First-principles data

SiCl3(a) → SiCl2(a) + Cl(a) on the Si-terminated (111) face of TiSi2, Strukturbericht C54 was studied in rev-vdW-DF2, where its stretched Si-Cl bond length in the TS geometry (bond breaking) equals 2.86 Å, its magnitude of the TS imaginary frequency with the slab atoms held fixed equals 53 1/cm, its q_Bader(ads) at the TS equals -0.83 e and its ΔE_ZPE‡ for the forward reaction equals -0.01 eV.
Within DD-RSH-CAM, a Mo_As center in monoclinic As2Se3 (space group #14) (4e position, CN = 3 (Se), average neighbour distance 2.43 Å) (remark: a lower state may be missing; a charge may not be stable) is found to have a most positive stable charge state of 2 e.
OH⁻-mediated Si–N bond breaking in the Si(NH2)2(OH)-NHSiH3 cluster model of silicon nitride in water (1 further explicit water, etchant at 1 mol/L, associative path) was studied in r2SCAN-D4/SMD//B3LYP-D4 (remark: this method missed its lab check; the change with temperature is unreliable; with so few waters the separated reactants lie too high, so the etchant seems too reactive; ωB97M-V's Si-N barriers are far below those from measured etch rates), where its log₁₀(k_TST/s⁻¹) per bond (80 °C, [etchant] = 1 M) equals 4.9.
Within PBEsol, tetragonal (P42/nmc) ZrO2 with In on 3.12% of the cation sites and Nb on 3.12% of the cation sites (stress-free, one quasi-random Zr30InNbO64 cell) (remark: the same calculation in r2SCAN+rVV10 missed its lab check) is found to have an average low-frequency dielectric constant at constant strain of 56.9, a smallest principal component of the clamped static dielectric tensor of 19.6, a second-largest principal static permittivity at constant strain of 73.8 and a largest principal static dielectric constant at fixed strain of 77.5.
the gas-phase reaction SiH3OCH3 → SiH2OCH3 + H was studied in r2SCAN+rVV10//PBE0-D3(BJ) (remark: not checked against measurements), where its ΔH_rxn at 298 K equals 367.0 kJ mol⁻¹.
the gas-phase ion-pair formation e⁻ + SnH2(OH) → SnH2⁺ (as loosely held pieces) + OH⁻ + e⁻ was studied in B2GP-PLYP-D3(BJ)//ωB97X-D3(BJ) (remark: not checked against measurements), where its minimum energy thermochemically required for the reaction at 0 K equals 8.59 eV.
An In atom (bonded to 6 O at 2.02 to 2.38 Å) in glassy InGaZnO4 (melt-quench model no. 6, without defects) was studied in HSE06 on r2SCAN geometries (remark: such values missed their lab check, which had only other elements; a learned potential made the glass), where its quadrupole coupling constant C_Q of ¹¹⁵In equals -328 MHz.
Within binary-encounter-Bethe (BEB) theory on Hartree-Fock orbitals with an ωB97M-V threshold, gaseous SiHMe (name: hydrido(methyl)silicon) (remark: not checked against measurements) is found to have a total ionization cross section at an incident electron energy of 70 eV of 7.28 Å², a total ionization cross section at an incident electron energy of 100 eV of 6.76 Å², a total ionization cross section at an incident electron energy of 200 eV of 5.02 Å², a total ionization cross section at an incident electron energy of 500 eV of 2.80 Å² and a total ionization cross section at an incident electron energy of 1000 eV of 1.66 Å².
Within r2SCAN on r2SCAN+rVV10 geometries, a C atom (in CH4Cl2HfN; bonded to 3 H and N) of the adsorbed product of the step O-HfCl3* + MeNH2 → O-HfCl2(NHMe)* + HCl (earlier: HfCl4 binds at O-H and loses Cl as HCl) on α-cristobalite SiO2 (101) with silanol number αOH = 4.9 nm⁻² (single silanols) (coverage 0.61 × 10¹⁴ cm⁻²) (remark: the product may have lower forms) is found to have a C Bader charge (ground state) of 0.32 e, a Q_Bader of C (final state, incl. core-hole charge) of -0.76 e and a Bader electron gain ΔN of the adsorbate in response to core ionization (overestimates the transferred charge) of 0.09.
SeCl⁻ formation through loss of neutral CF3 in DEA to gaseous Se(CF3)Cl was studied in CCSD(T)//ωB97X-D3(BJ) (remark: not checked against measurements), where its minimum energy thermochemically required for the reaction at 0 K equals 0.09 eV.
Within LAK on r2SCAN geometries, an O atom (bonded to 2 In and 1 Zn; 2.97 Å from the defect) at interstitial H (charge -1; as H on metal; nearest metals In at 1.9 Å, In at 2.0 Å, Zn at 2.5 Å, Ga at 2.7 Å and Zn at 3.1 Å) in amorphous In-Ga-Zn oxide (In:Ga:Zn = 2:2:1) (remark: such values missed their lab check; a learned potential made the glass; usually not the lowest form at this charge; includes a lasting rearrangement of the glass) is found to have a nuclear quadrupole coupling constant C_Q of ¹⁷O of 4.58 MHz.
Within scalar-relativistic CCSD(T), the isolated neutral Mg–V diatomic system (lowest-energy electronic solution found, classical scattering integral over the repulsive part of the pair potential, energy as ECM) (remark: not checked against measurements; less sure, as one determinant describes the pair poorly) is found to have a momentum-transfer cross section at 100 eV of 3.04 Å², a momentum-transfer cross section at 300 eV of 1.64 Å², a momentum-transfer cross section at 1000 eV of 0.729 Å² and a momentum-transfer cross section at 3000 eV of 0.327 Å².
An In atom (with a share of the trapped electrons; neighbours O at 2.09, 2.10 and 2.13 Å; nearest metal Zn at 2.59 Å; 1.66 Å from the defect) at an O vacancy (charge 0; the missing O was bonded to 1 In and 2 Zn; nearest metals In at 1.7 Å, Zn at 1.7 Å, Zn at 2.6 Å, In at 3.5 Å and In at 3.6 Å) in amorphous In-Zn-O with In:Zn = 5:1 was studied in HSE06 on r2SCAN geometries (remark: such values missed their lab check, which had only other elements; a learned potential made the glass), where its quadrupole coupling constant C_Q of ¹¹⁵In equals -367 MHz and its electric-field-gradient (EFG) asymmetry η equals 0.31.
Within scalar-relativistic Hartree-Fock, an isolated pair of neutral Ga atoms (lowest electronic state found, relative to the separate atoms) (remark: not checked against measurements) is found to have an interaction energy at a separation of 0.6 Å of 839.7 eV, an interaction energy at a separation of 0.7 Å of 485.6 eV, an interaction energy at a separation of 0.8 Å of 294.9 eV, an interaction energy at a separation of 0.9 Å of 173.6 eV, an interaction energy at a separation of 1 Å of 103.6 eV and an interaction energy at a separation of 1.1 Å of 64.26 eV.
Within r2SCAN, H solute at the fcc Rh Σ3 (112)[1-10] STGB (interstitial, 2.83 solute atoms/nm²) is found to have a closest H-Rh approach of 1.83 Å, a q_Bader(H solute) of -0.12 e and an increase in normal expansion over the pure, solute-free grain boundary of 0.05 Å.
CH3N(CH2)CH3 adsorbed on Pt(111) was studied in rev-vdW-DF2, where its total net Bader charge summed over the adsorbate atoms equals 0.22 e, its Δφ on adsorption at 1.29 nm² per adsorbate equals -1.13 eV and its top harmonic vibrational frequency of the adsorbed species equals 3042 1/cm.